Simulation summary

Task: estimate the ωB97M-V//r2SCAN+rVV10 with a CCSD(T) cluster correction result for the etch step (*O)SiF3 + HF(g) + NH3(g) → *OH + NH3(g) + SiF4(g) (HF breaking the last Si-O back bond, with NH3 as the proton's relay; once the site has reacted with 1 HF) on α-quartz SiO2(0001) with 9.7 geminal silanols per nm² (1.44 nm² cell) (remark: not checked against measurements).
Answer: reaction energy (from the separated reactants to the separated products) -0.23 eV, reaction energy (from the separated reactants to the adsorbed products, before desorption) -1.26 eV and desorption energy of both gaseous products 1.03 eV

Q: What does HSE06 ΔSCF on r2SCAN geometries give for the H<sub>i</sub>–Ge<sub>Y</sub> center in cubic yttrium oxide [Ia-3] (charge +2, on the Y site with 6 O at 2.25 to 2.33 Å, atom: Y with 6 O at 2.22 to 2.42 Å and 1 H at 2.33 Å, 2.3 Å from the defect) (remark: such values missed their lab check, which had only other elements)?
A: The core-level Y 3d binding-energy shift (relative to the same site in the perfect crystal) is 0.75 eV and the core-level Y 3d binding-energy shift (relative to the mean over Y's sites in the perfect crystal) is 0.72 eV.